Simulation summary

N_O in low-density a-InGaZnO4 (5.53 g/cm³), at an O site originally bonded to Zn at 1.98 Å, In at 2.15 Å, In at 2.40 Å, In at 2.40 Å
functional: HSE06 (relaxed in HSE06)
remark: a learned potential made the glass; not checked against measurements, and a related check on crystals missed; one site in one model
transition level below conduction band (+1/0): 0.08 eV
transition level below conduction band (0/-1): 0.70 eV
transition level above valence band (+1/-1): 2.26 eV
transition level above valence band (+1/0): 2.57 eV
transition level above valence band (0/-1): 1.95 eV

O-vacancy defect in a-In-Ga-Zn-O of metal composition In:Ga:Zn = 1:3:2 (atomic), 168-atom sample no. 6
functional: HISS
remark: a learned potential made the glass; not checked against measurements
transition level below conduction band (+2/0, between each charge's most stable site): 0.40 eV

nitrogen incorporated in place of oxygen in an amorphous oxide of In, Ga and Zn in the atomic ratio 3:2:1, at an O site originally bonded to Ga at 1.85 Å, Ga at 1.88 Å, In at 2.20 Å
functional: DD-PBE0
remark: a learned potential made the glass; not checked against measurements, and a related check on crystals missed; one site in one model
transition level below conduction band (+1/-1): 0.98 eV
transition level above valence band (+1/-1): 2.29 eV

F on O's site in amorphous In-Ga oxide (In:Ga = 3:1), at an O site originally bonded to Ga at 1.85 Å, In at 2.17 Å, In at 2.31 Å, In at 2.32 Å
functional: HISS
remark: a learned potential made the glass; not checked against measurements; one site in one model; includes a lasting rearrangement of the glass
transition level below conduction band (+1/-1): -1.32 eV